DFT results

fcc Au(100) on top of monoclinic ZrO2(110); r2SCAN+rVV10 (remark: this method failed a lab check: work of separation); ideal work of separation: 0.984 J m⁻²
orthorhombic Y4C5(100)/cubic SrO(100) Schottky contact; r2SCAN+rVV10 with HSE06 band edges (remark: this method failed a lab check: a barrier's change between two metals on one substrate); n-type Schottky barrier height: 0.637 eV; p-type Schottky barrier height: 4.14 eV
Fm-3m NaF(100) on I-42d CuPN2(101); r2SCAN+rVV10; ideal work of separation: 0.615 J m⁻²; shortest interatomic distance across the interface: 1.95 Å; interface dipole potential: -1.55 eV
tetragonal YSi2(001) on top of tetragonal InGaAs2(100) [zincblende (110)]; r2SCAN+rVV10 (remark: this method failed a lab check: work of separation); ideal work of separation: 0.938 J m⁻²
cubic Fe(100)/tetragonal PbClF(001) Schottky contact; r2SCAN+rVV10 with HSE06 band edges (remark: this method failed a lab check: a barrier's change between two metals on one substrate); n-type Schottky barrier height: 0.247 eV; p-type Schottky barrier height: 4.04 eV
P42/mnm TaO2(100) on R-3c IrF3(0001); r2SCAN+rVV10 (remark: this method failed a lab check: work of separation); ideal work of separation: 2.74 J m⁻²
Nb(110) deposited on MgTiO3(10−14); r2SCAN+rVV10; interfacial spacing d: 1.43 Å
Ru(0001) deposited on Ta2O5(100); r2SCAN+rVV10 (remark: this method failed a lab check: a work of adhesion's change between two substrates); ideal work of separation: 1.38 J m⁻²; effective work of adhesion min(W_sep, 2γ_metal): 1.38 J m⁻²; contact angle (CA): 125 degrees
cubic GaP(110)/cubic LaAlO3(110) heterojunction; r2SCAN+rVV10 with HSE06 band edges; valence band step from LaAlO3 to GaP: 3.40 eV; conduction band step from LaAlO3 to GaP: 0.747 eV
amorphous Al2Be2O5/GaN stack; dielectric-dependent PBE0 (remark: a learned potential made the glass); theoretical dielectric film band gap (Eg): 7.67 eV
hexagonal Cd(0001) on top of tetragonal Zr3GeO8(101); r2SCAN+rVV10 (remark: this method failed a lab check: work of separation); ideal work of separation: 0.788 J m⁻²
β-MoTe2(001)/hexagonal AlN(0001)A Schottky contact; r2SCAN+rVV10 with HSE06 band edges (remark: this method failed a lab check: a barrier's change between two metals on one substrate); n-type Schottky barrier height: 2.15 eV; p-type Schottky barrier height: 3.49 eV